[RPBE + a Boltzmann size-effect model] LaPt (#63), averaged over orientations, single crystal with fully diffuse surfaces (remark: not checked against measurements; its bulk resistivity comes from a calculation that missed its lab check): 295 K resistivity of a 5 nm-thick film = 30.6 uOhm cm, 295 K resistivity of a 10 nm-thick film = 24.1 uOhm cm, 295 K resistivity of a 20 nm-thick film = 20.8 uOhm cm, 295 K resistivity of a 50 nm-thick film = 19.0 uOhm cm
[transition-state theory on r²SCAN+rVV10] fully strained Si0.5Ge0.5(001)-(2×1) on the Si lattice, H-covered, in-plane strain −2.0%, reaction Si2H6(g) + H* → SiH3* + SiH4(g) (exchange with a surface group; the molecule's Si atom gives one of its own H atoms to the leaving group, and takes the surface's) at a surface Si atom, 2.36 nm² cell (remark: not checked against measurements; one random arrangement of the alloy): log10(k/s⁻¹) from the adsorbed state at 800 °C = 4.1
[r²SCAN+rVV10//rev-vdW-DF2] the reaction Ir(CH3CH(CH2)CH3)F5* → IrF5* + CH3CH(CH2)CH3* on Al/Ir-terminated IrAl(110) (remark: this method puts whole depositions too far uphill; a bond is so stretched that an adsorbate may be little more than its pieces): ΔEr (each adsorbed species calculated separately) = -0.30 eV
[HSE06 (partly with r²SCAN force constants) + T-matrix and Boltzmann transport] alpha-aluminum oxide (#167), point defect As_Al, charge -2, As relaxed off the site, no free-carrier scattering, averaged over directions (remark: the same calculation in r2SCAN missed its lab check on dopants that give free carriers; the defect's scattering is probably a little low): threshold defect concentration (10% decrease in lattice thermal conductivity κ_lat, 300 K) = 1.5e+19 cm⁻³, threshold defect concentration (50% decrease in lattice thermal conductivity κ_lat, 300 K) = 2.3e+20 cm⁻³
[DFT-PBEsol] amorphous SiO2 with 4.1 OH/nm², band of the O-H stretch of hydrogen-bonded OH bonded to Si (the higher in wavenumber of 2 such; one mode per cell) at the reacting site before the step O-H* + SiMe3(NMe2) → O-SiMe2(NMe2)* + CH4, 1.5 nm² cell (remark: not checked against measurements; one small patch, and a learned potential made the glass): per-cell infrared absorption intensity for light polarized normal to the surface = 12 km/mol
[RPBE] Σ9 (114)[1-10] symmetric tilt grain boundary in rock-salt TiN (remark: not checked against measurements): specific grain boundary energy = 2.025 J m⁻²
[rev-vdW-DF2] Si(110) slab with H atoms on the remaining surface sites, band of the Si-H stretch of SiH bonded to three Si (2 modes per cell) at the reacting site before the step Cl* + H* → HCl(g) (at two bonded surface atoms (Si-Cl and Ge-H)), 1.3 nm² cell: mean harmonic wavenumber weighted by IR intensity = 2103 1/cm
[optB88-vdW//rev-vdW-DF2] the reaction C6H6* → CHCHCHCHCHCH* on Co(0001) (remark: not checked against measurements): ΔEr (each adsorbed species calculated separately) = 0.63 eV
[PBE0-D3(BJ)//ωB97X-D3(BJ)] the gas-phase dissociative electron attachment e⁻ + TiCl3(NH3) → TiCl2(NH3) + Cl⁻ (remark: not checked against measurements): thermochemical onset at 0 K = 0.92 eV
[rev-vdW-DF2] monolayer WSe2 on a polar monolayer of α-In2Se3-type Ga2Se3, 2×2 on √3×√3 cells, rotated by 30°, the polar layer strained to fit, as the polar layer's dipole switches from away from WSe2 to toward it (remark: not checked against measurements): energy change per unit area = 1.20 meV Å⁻², change in the WSe2 valence band edge measured from the polar layer's valence band edge = -0.966 eV, change in the atom-averaged electrostatic potential difference V(WSe2) − V(polar layer) = 0.948 V
[r²SCAN on r²SCAN+rVV10 geometries] surface-fluorinated monoclinic HfO2(001) bearing 7.6 bridging fluorine atoms per square nanometer, surface O atom (bonded to 2 Hf, and to Mo of the adsorbate; 0.3 Å below the adsorbate-free surface's top heavy atom) beside intact adsorbed MoO2Cl2, coverage 0.95 per nm² (remark: one of several forms of this termination; the surface is metastable, as it has a lower form; partly dissociated, with a bond stretched by over 18%): ground-state Bader charge of O = -1.20 e, Bader charge on core-ionised O, counting the hole's positive charge = -0.76 e
[r²SCAN with HSE06 band edges] YAl3N4 (#8), point defect As_N, an ordered alloy, on the 2a site with 4 Al neighbours at a mean 2.02 Å (remark: a lower state may be missing; a charge may not be stable; the host's gap may be too narrow): double donor level (2+/1+) above Ev = 0.79 eV, double donor level (2+/1+) below Ec = 2.92 eV, donor level (1+/0) above Ev = 0.93 eV, donor level (1+/0) below Ec = 2.78 eV